When rhombohedral BaGe2 (barium germanide) [R-3m] (cell parameters taken from SrGe2) is calculated with r2SCAN, the density of states within about 0.2 eV of the Fermi energy is 0.175 states/eV per atom, the average Fermi velocity is 4.006 10⁵ m/s, the unscreened plasma frequency along c is 1.718 eV and the c-axis resistivity–mean free path product is 78.47 10⁻¹⁶ Ω m².

We ran PBEsol on monoclinic Ir2Cu5 intermetallic [C2/m] and found that its density of states within about 0.2 eV of the Fermi energy is 0.898 states/eV per atom, its GH is 66.00 GPa, its Hill Young's modulus EH is 179.6 GPa, its VRH Poisson's ratio is 0.360, its polycrystalline P-wave velocity is 4.720 km s⁻¹ and its S-wave velocity of the polycrystalline material is 2.205 km s⁻¹.

When Ga2Se3 [R-3c] is calculated with PBEsol, the density of states within about 0.2 eV of the Fermi energy is 0.079 states/eV per atom.

When tetragonal Hf3C2N [I4/mmm] is calculated with HSE06, the density of states within about 0.2 eV of the Fermi energy is 0.147 states/eV per atom.

When InAl3N2As2 [P3m1] is calculated with HSE06, the density of states within about 0.2 eV of the Fermi energy is 0.050 states/eV per atom.

We ran SCAN+rVV10 on tetragonal HfTe2 (hafnium telluride) [I4/mmm] and found that its density of states within about 0.2 eV of the Fermi energy is 0.950 states/eV per atom.

We ran r²SCAN+SOC on BaCuZn3 [I4mm] (on the lattice of BaPtZn3) and found that its density of states within about 0.2 eV of the Fermi energy is 0.585 states/eV per atom.

When cubic LaAu5 intermetallic [F-43m] is calculated with PBEsol, the density of states within about 0.2 eV of the Fermi energy is 0.494 states/eV per atom, the GH is 29.82 GPa, the Hill Young's modulus EH is 83.28 GPa, the stiffness matrix element C11 is 171.5 GPa, the stiffness matrix element C12 is 115.6 GPa and the stiffness matrix element C44 is 31.16 GPa.

We ran r2SCAN on rhombohedral Zr2BiSb (zirconium bismuth antimonide) [R3m] and found that its density of states within about 0.2 eV of the Fermi energy is 0.290 states/eV per atom and its average Fermi velocity is 2.914 10⁵ m/s.

When tetragonal SmOsGe3 (samarium osmium germanide) [I4mm] is calculated with PBEsol+SOC, the density of states within about 0.2 eV of the Fermi energy is 1.939 states/eV per atom, the largest local spin magnetic moment μ_spin is 5.318 Bohr magnetons and the maximum on-site orbital magnetic moment (absolute value) is 2.039 Bohr magnetons.

When KMnF2Cl2 [P4/mmm] is calculated with r²SCAN+rVV10, the density of states within about 0.2 eV of the Fermi energy is 0.134 states/eV per atom, the spin polarization near EF is 100 % and the largest local spin magnetic moment μ_spin is 3.857 Bohr magnetons.

We ran r2SCAN on D022 VAl3 [I4/mmm] and found that its density of states within about 0.2 eV of the Fermi energy is 0.209 states/eV per atom and its average Fermi velocity is 2.053 10⁵ m/s.

When trigonal Ta3RuN4 (tantalum ruthenium nitride) [P-3m1] is calculated with r²SCAN-L, the density of states within about 0.2 eV of the Fermi energy is 0.579 states/eV per atom.

When hexagonal Sc3RuGa2Al3 intermetallic [P-62m] is calculated with r2SCAN, the density of states within about 0.2 eV of the Fermi energy is 0.477 states/eV per atom.

When MgScIrNi [F-43m] is calculated with SOGGA, the density of states within about 0.2 eV of the Fermi energy is 0.363 states/eV per atom and the average Fermi velocity is 4.100 10⁵ m/s.

We ran PBEsol+SOC on trigonal HfVPtS6 (hafnium vanadium platinum sulfide) [P3m1] (cell parameters taken from HfNbPtS6) and found that its density of states within about 0.2 eV of the Fermi energy is 0.282 states/eV per atom, its largest local spin magnetic moment μ_spin is 1.143 Bohr magnetons and its maximum on-site orbital magnetic moment (absolute value) is 0.015 Bohr magnetons.